orthorhombic SiTeS (I212121, #24) by B3LYP => magnetization M 0.0 μ_B/atom
orthorhombic antimony selenide iodide (Pnma, #62) by r²SCAN+D4 => magnetization M 0.0 μ_B/atom
YBiCl6 (P-6) by r²SCAN+rVV10 => magnetization M 0.0 μ_B/atom
tetragonal Fe2SiO5 (I41/amd, #141) by r²SCAN+U => magnetization M 0.0 μ_B/atom
NaFeF3 (Cmcm) by DFT-PBE => magnetization M 0.0 μ_B/atom
orthorhombic Mn3W2B5 (Cmcm, #63) by DFT-r2SCAN => magnetization M 0.8 μ_B/atom
orthorhombic VAgRb2S4 (Fddd, #70) by r²SCAN+rVV10 => magnetization M 0.0 μ_B/atom
monoclinic LuBr2Cl (C2/m, #12) by HSE06+D3 => magnetization M 0.0 μ_B/atom